Calculated properties

We ran MACE-MPA-0 (machine-learned potential) on Na substituting for Sn in 1T-SnSe2 [P-3m1] (1 in 9) (remark: doubtful: it includes the strain energy of another functional's geometry) and found that its ΔE_sub is 1.2 eV.